Simulation summary

When rhombohedral In₂Mg₂O₅ in R3m, rhombohedral (uniaxially strained by -1.5% along [0001]) is calculated with PET-MAD-S 1.6 (machine-learned potential), the volume is 12.8 Å³ per atom.
We ran HSEsol on Ag5Pd in P-62m and found that its volume is 16.4 Å³ per atom.